We ran LAK on r2SCAN geometries on an O atom (bonded to 3 In; 3.75 Å from the defect) at interstitial H (charge -1; as H on metal; nearest metals In at 1.8 Å, In at 2.3 Å, In at 2.5 Å, In at 2.5 Å and In at 3.2 Å) in amorphous In2O3 (remark: such values missed their lab check; a learned potential made the glass; usually not the lowest form at this charge) and found that its ¹⁷O quadrupole coupling C_Q (eQV_zz/h) is 4.05 MHz.

We ran r2SCAN+rVV10 on polar orthorhombic (Pca21) Hf0.5Zr0.5O2 with Al on 6.25% of the cation sites and compensating vacancies on 1.56% of the O sites (stress-free, one quasi-random Hf15Zr15Al2O63 cell, uniform polarization reversal with the polar and spacer layers swapping roles) (remark: this method missed its lab check; real films switch at far lower fields) and found that its forward-switching intrinsic E_c, from the steepest gradient of the energy–polarization path is 9.6 MV/cm and its backward-switching intrinsic E_c, from the steepest gradient of the energy–polarization path is 6.0 MV/cm.

We ran r2SCAN on r2SCAN+rVV10 geometries on the reaction Si-O + HBr → Si-Br + H-O of one molecule with one Si-O bond in phosphosilicate glass (P/Si molar ratio 0.125, simulated as Si₃₂P₄O₇₄) (one scissile bond of 1.63 Å selected for a low-lying transition state, with 4 O around the target Si and 2 Si around the leaving O, whose other bond is at 127° to it) (remark: the same calculation in r2SCAN+rVV10 missed its lab check on reaction energies; the glass is a bond-switching model) and found that its energy of reaction from the separated gas molecule and glass, negative when energetically favored is 0.58 eV.

We ran LDA on Ta-doped rutile TiO₂ (4 Ta on Ti sites and 1 Ti vacancy per 12 formula units) (lowest arrangement found, stress-free, space group Pmmm, the ideal rutile cell's axes a ≤ b, single domain at 0 K and fixed strain) (remark: the same calculation in r2SCAN+rVV10 missed its lab check; the rutile cell can't hold a distortion that may lower it; functionals disagree on whether it's polar; undoped rutile TiO2 comes out much too soft) and found that its mean static relative permittivity is 237, its static dielectric constant ε_0 in the a direction is 233, its zero-frequency dielectric constant for E ∥ b is 233 and its c-axis static dielectric constant is 244.

When a freestanding [001]-oriented nanowire, 0.83 nm in diameter, of CuAl₂ (copper dialuminide) (I4/mcm, no. 140) (18 atoms per unit cell, composition Al₁₂Cu₆) is calculated with PBEsol on rescaled r2SCAN geometries (remark: this method missed its lab check on elements' work functions), the electron work function is 4.55 eV.

When Hf on In's site with added H near the interface of amorphous HfO2 on amorphous In3GaZn2O8 (3.1 Å into the amorphous In3GaZn2O8 from interface 1) is calculated with r2SCAN (remark: one site in one model; not checked against measurements), the energy released on binding a free H atom, with the Fermi level at the valence-band maximum of amorphous In₃GaZn₂O₈ is 3.87 eV, the H binding energy with E_F at midgap of a-In₃GaZn₂O₈ (free-atom reference, positive = bound) is 3.27 eV and the hydrogen binding energy (positive when bound, relative to the free atom) for E_F at the bottom of the conduction band of amorphous In₃GaZn₂O₈ is 2.68 eV.

When e + NbO₂Br → Br + NbO₂+ + 2e (dissociative ionization, gas phase) is calculated with ωB97M-V//ωB97X-D3(BJ) (remark: not checked against measurements), the thermochemical threshold at 0 K is 11.82 eV.

When V_O containing one H in amorphous In_1Ga_3Zn_6O_x (0 charge state, H coordinated to two Zn (1.59, 1.73 Å) and one Ga (2.13 Å), nearest O 2.43 Å from H) is calculated with r2SCAN (remark: a learned potential made the glass), the Bader charge on H is -0.40 e.